r²SCAN run on K3OI [Pm-3m] finished: theoretical density = 2.91 g/cm³, energy relative to the most stable decomposition products = -2 meV/atom, cohesive energy per atom = 2.75 eV atom⁻¹
r²SCAN run on TaSbO5 [Cc] finished: theoretical density = 7.71 g/cm³, energy relative to the most stable decomposition products = -17 meV/atom, cohesive energy per atom = 5.76 eV atom⁻¹
r²SCAN run on Ag4ZnAl3 [P-6m2] finished: theoretical density = 7.40 g/cm³, energy relative to the most stable decomposition products = 36 meV/atom, cohesive energy per atom = 2.98 eV atom⁻¹, density of states at the Fermi energy = 0.27 per eV per atom
r²SCAN+U+rVV10 run on Ni(OH)2 [P-3m1] finished: theoretical density = 4.07 g/cm³, energy relative to the most stable decomposition products = -15 meV/atom; vs lab value: density 3.94 g/cm³ (X-ray)
r²SCAN+rVV10 run on rhombohedral WTeSe [R3m, #160] finished: theoretical density = 9.34 g/cm³, cohesive energy per atom = 4.85 eV atom⁻¹
r²SCAN run on tetragonal Cu-Ag-Au compound Cu6AgAu6 [I4/mmm, #139] finished: theoretical density = 14.48 g/cm³, energy relative to the most stable decomposition products = 10 meV/atom, cohesive energy per atom = 3.65 eV atom⁻¹, density of states at the Fermi energy = 0.28 per eV per atom
r²SCAN run on orthorhombic copper rhodium ruthenium oxide CuRhRuO4 [Imma, #74] finished: theoretical density = 7.14 g/cm³, energy relative to the most stable decomposition products = 91 meV/atom, cohesive energy per atom = 4.74 eV atom⁻¹, density of states at the Fermi energy = 0.49 per eV per atom
r²SCAN+rVV10 run on monoclinic potassium gallium disulfide [C2/c, #15] finished: theoretical density = 2.95 g/cm³, energy relative to the most stable decomposition products = -134 meV/atom, cohesive energy per atom = 3.77 eV atom⁻¹
r²SCAN run on LaAuO3 [Pbcm] finished: theoretical density = 8.43 g/cm³, cohesive energy per atom = 5.27 eV atom⁻¹
r²SCAN+rVV10 run on cubic calcium polonide [Fm-3m, #225] finished: theoretical density = 6.02 g/cm³, cohesive energy per atom = 3.96 eV atom⁻¹; vs lab value: density 6.04 g/cm³ (halite type)
r²SCAN run on rhombohedral Mg3Al2B8O [R-3m, #166] finished: theoretical density = 3.03 g/cm³, energy relative to the most stable decomposition products = 26 meV/atom, cohesive energy per atom = 5.17 eV atom⁻¹, density of states at the Fermi energy = 0.05 per eV per atom
r²SCAN run on hexagonal hafnium zirconium boride Hf2Zr3B10 [P6/mmm, #191] finished: theoretical density = 8.08 g/cm³, energy relative to the most stable decomposition products = 1 meV/atom, cohesive energy per atom = 7.18 eV atom⁻¹, density of states at the Fermi energy = 0.09 per eV per atom
r²SCAN+U run on WBO3 [R-3c] finished: theoretical density = 7.89 g/cm³, energy relative to the most stable decomposition products = 32 meV/atom
r²SCAN run on Sc6IrO12 [R-3] finished: theoretical density = 5.06 g/cm³, energy relative to the most stable decomposition products = 4 meV/atom, cohesive energy per atom = 6.63 eV atom⁻¹
r²SCAN run on trigonal Pt-Zn-Ga compound Pt2ZnGa2 [P-3m1, #164] finished: theoretical density = 12.23 g/cm³, energy relative to the most stable decomposition products = -3 meV/atom, cohesive energy per atom = 4.34 eV atom⁻¹, density of states at the Fermi energy = 0.28 per eV per atom
optB86b-vdW run on hexagonal hafnium(IV) sulfide [P63/mmc, #194] finished: theoretical density = 6.08 g/cm³, energy relative to the most stable decomposition products = 216 meV/atom; vs lab value: HfS2 (P-3m1): density 6.03 g/cm³